Compound  Symmetry  System  Functional  Volume per atom [Å³ per atom]
Zr$_6$Co$_4$AgAu  I4/mmm  +1% uniaxial strain along [001]  GGA-PBEsol  17
Hg$_2$Zn$_4$SeTe$_5$  P3m1  -  Stillinger-Weber (force field)  29